Computed values

Crystal	System	Method	Remark	Electromechanical coupling kt² [%]
In-doped wurtzite GaN with In on 33.3% of cation sites	unstressed, disorder represented by a single Ga32In16N48 quasirandom cell	hybrid DFT (HSE06)	not checked against measurements	2.5
Hf-substituted wurtzite GaN (cation-site fraction 12.5%) with compensating cation vacancies (cation-site fraction 4.17%)	unstressed, disorder represented by a single Ga40Hf6N48 quasirandom cell	r2SCAN+rVV10	not checked against measurements	5.1
In-doped wurtzite AlN with In on 50% of cation sites	unstressed, disorder represented by a single Al24In24N48 quasirandom cell	DFT-PBEsol	the same calculation in r2SCAN+rVV10 missed its lab check	5.1
Zn-Si co-doped wurtzite AlN with 25% Zn and 25% Si on the cation sites	unstressed, disorder represented by a single Al24Zn12Si12N48 quasirandom cell	hybrid DFT (HSE06)	the same calculation in r2SCAN+rVV10 missed its lab check	3.5
Gd-doped wurtzite GaN with Gd on 8.33% of cation sites	(0001) film, equibiaxial strain -1%, one SQS realization, cell contents Ga44Gd4N48	DFT (LDA)	not checked against measurements	2.3
Ca-Nb co-doped wurtzite GaN with 33.3% Ca and 16.7% Nb on the cation sites	unstressed, disorder represented by a single Ga24Ca16Nb8N48 quasirandom cell	DFT (r2SCAN)	not checked against measurements; functionals disagree widely	1.7
La-doped wurtzite AlN with La on 16.7% of cation sites	unstressed, disorder represented by a single Al40La8N48 quasirandom cell	DFT (LDA)	the same calculation in r2SCAN+rVV10 missed its lab check	5.0
Li-Sc co-doped wurtzite ZnO with 16.7% Li and 16.7% Sc on the cation sites	unstressed, disorder represented by a single Zn32Li8Sc8O48 quasirandom cell	r2SCAN+rVV10	not checked against measurements	25.5
wurtzite Al0.67Sc0.33N in which Si replaces 8.33% of the cations and C replaces 8.33% of the anions	unstressed, disorder represented by a single Al28Sc16Si4C4N44 quasirandom cell	DFT (LDA)	the same calculation in r2SCAN+rVV10 missed its lab check	26.5
wurtzite GaN with Be on 8.33% of the cation sites and O on 8.33% of the anion sites	stress-free, one quasi-random Ga44Be4N44O4 cell	DFT-PBEsol	not checked against measurements	1.6
AlN in the wurtzite structure with 12.5% Mg and 12.5% Zr cation substitution in the form of all-dopant cation columns along the c direction	Al36Mg6Zr6N48 supercell, zero stress	hybrid DFT (HSE06)	the same calculation in r2SCAN+rVV10 missed its lab check	11.5
Li-Si co-doped wurtzite AlN with 8.33% Li and 16.7% Si on the cation sites	unstressed, disorder represented by a single Al36Si8Li4N48 quasirandom cell	DFT (LDA)	the same calculation in r2SCAN+rVV10 missed its lab check	7.2
wurtzite GaN with Be on 12.5% of the cation sites and Sn on 12.5% of the cation sites	stress-free, one quasi-random Ga36Be6Sn6N48 cell	DFT (LDA)	not checked against measurements	2.2
wurtzite AlN with Si on 6.25% of the cation sites and compensating vacancies on 2.08% of the cation sites	(0001) film at 0% biaxial strain, one quasi-random Al44Si3N48 cell	DFT (r2SCAN)	the same calculation in r2SCAN+rVV10 missed its lab check	6.5
wurtzite GaN with Zn on 16.7% of the cation sites and Zr on 16.7% of the cation sites	stress-free, one quasi-random Ga32Zn8Zr8N48 cell	DFT (r2SCAN)	not checked against measurements	7.2
wurtzite AlN with Zn on 16.7% of the cation sites and Hf on 16.7% of the cation sites	(0001) film at +3% biaxial strain, one quasi-random Al32Zn8Hf8N48 cell	DFT-PBEsol	the same calculation in r2SCAN+rVV10 missed its lab check	29.0
wurtzite ZnO with Cd on 25% of the cation sites	(0001) film at +3% biaxial strain, one quasi-random Zn36Cd12O48 cell	DFT-PBEsol	not checked against measurements; the gap is narrow, which makes responses unsure	18.8
wurtzite GaN with Er on 33.3% of the cation sites	stress-free, one quasi-random Ga32Er16N48 cell	DFT-PBEsol	not checked against measurements	10.7
Ca-Zr co-doped wurtzite Al0.75Sc0.25N with 8.33% Ca and 8.33% Zr on the cation sites	unstressed, disorder represented by a single Al28Sc12Zr4Ca4N48 quasirandom cell	r2SCAN+rVV10	this method missed its lab check	22.0
wurtzite Al0.75Sc0.25N with O on 6.25% of the anion sites and compensating vacancies on 2.08% of the cation sites	(0001) film at +3% biaxial strain, one quasi-random Al35Sc12N45O3 cell	DFT-PBEsol	the same calculation in r2SCAN+rVV10 missed its lab check	34.3
Ga-doped wurtzite Al0.67Sc0.33N with Ga on 8.33% of cation sites	(0001) film, equibiaxial strain +1%, one SQS realization, cell contents Al28Sc16Ga4N48	DFT (LDA)	the same calculation in r2SCAN+rVV10 missed its lab check	31.7
Ca-Zr co-doped wurtzite AlN with 8.33% Ca and 8.33% Zr on the cation sites	(0001) film, equibiaxial strain +3%, one SQS realization, cell contents Al40Ca4Zr4N48	DFT (LDA)	the same calculation in r2SCAN+rVV10 missed its lab check	25.5
Ca-substituted wurtzite GaN, 6.25% on cation sites, with 2.08% of N sites vacant to compensate	unstressed, disorder represented by a single Ga45Ca3N47 quasirandom cell	r2SCAN+rVV10	not checked against measurements	3.4
wurtzite Al0.67Sc0.33N with La on 8.33% of the cation sites	stress-free, one quasi-random Al28Sc16La4N48 cell	hybrid DFT (HSE06)	the same calculation in r2SCAN+rVV10 missed its lab check	17.1